Computed values

LaAsO3(001) (space group P2_1/m), 18.2 Å thin film by PBEsol -> electron affinity 2.47 eV
cubic barium dichloride(110), 12.9 Å thin film by r²SCAN -> electron affinity 0.96 eV
Zn2HgCdS4(11-20) (space group P3m1), 6.0 Å thin film by HSE06@PBE -> ionization potential 6.80 eV
PbMg(11-20) (space group R-3m), 5.3 Å thin film by PBE -> density of states within about 0.2 eV of the Fermi level 0.507 states/eV per atom
GaAlLu2B8 (space group Amm2) by LDA (remark: doubtful: it includes the strain energy of another functional's geometry) -> formation energy -0.42 eV/atom
TiSiC2 (space group R3m), antimony dopant on a silicon site (SbSi), 1 out of 7 by HSE03 -> calculated widest gap near the Fermi level 1.744 eV, calculated gap between filled and empty levels 0.000 eV
PbAs2O6 (space group P-31m), (11-20) surface, 10.0 Å film by RPBE (remark: doubtful: it includes the strain energy of another functional's geometry) -> surface energy 0.35 J/m2
GeSi5N8 (space group I-4), Ga substituting for Si (site 1 of 2), 1 in 10 by PET-MAD-S 1.6+D3(BJ) (machine-learned potential) -> substitution energy 2.85 eV
TiHfN2(110) (space group P4/mmm), 4.3 Å thin film by LDA -> surface energy 1.78 J/m2
HfSeTe, free-standing 2D crystal, at an in-plane biaxial strain of +4.8% by PBE -> lattice constant a 4.054 Å, height between the outermost atoms 3.160 Å
γ-copper monobromide(110), 4.0 Å thin film by RPBE (remark: doubtful: it includes the strain energy of another functional's geometry) -> surface energy -0.03 J/m2
CaCl2-type TiO2 (space group Pnnm), F substituting for O, under -1.5% of biaxial strain in the (100) plane, 1 in 32 by PBE -> calculated widest gap near the Fermi level 2.009 eV, calculated gap between filled and empty levels 0.000 eV [observed: undoped TiO2 (phase not stated): band gap = 3.15 eV (approximate)]
Zr2LiSb3 (space group P-4m2) by PET-OMAD-S (machine-learned potential) -> volume 22.1 Å³/atom
ScOs2 (space group P63/mmc), (10-10) surface, 8.9 Å film by PBEsol -> surface energy 2.73 J/m2
rock-salt ZrN (space group Fm-3m), (001) surface, 11.5 Å film by PBE -> surface energy 1.41 J/m2
WMoGeSi3 (space group Amm2), (010) surface, 4.6 Å film by vdW-DF-cx (remark: doubtful: it includes the strain energy of another functional's geometry) -> surface energy 2.40 J/m2
B1 aluminium nitride(110), 4.3 Å thin film by BLYP -> work function 4.17 eV [observed: AlN (P63mc): work function = 4.7 eV]
Zr2GeSi3 (space group C2/m), (001) surface, 22.3 Å film by PBE -> density of states within about 0.2 eV of the Fermi level 0.228 states/eV per atom
NbNaS3 (space group R3m) by PBE0@PBE -> calculated band gap 2.01 eV
TiGeSi(001) (space group C2/c), 4.3 Å thin film by PBEsol -> work function 4.00 eV
PtSnS (space group P213) by HSE06@PBE -> calculated widest gap near the Fermi level 1.116 eV, calculated gap between filled and empty levels 1.116 eV
Sn3Se2S4 (space group P-1), free-standing 2D crystal, 1L nanosheet by PBE+D3(BJ) -> ionization potential 6.44 eV
Cu4CsAs3 (space group P4/mmm) by r2SCAN+D3(BJ) -> density of states within about 0.4 eV of the Fermi level 0.495 states/eV per atom
Ca2SeTe (space group R3m), Br substituting for Se, 25% Br by PBEsol+D3(BJ) (remark: doubtful) -> net spin moment of the cell 0.490 μB, largest spin moment on one atom 0.010 μB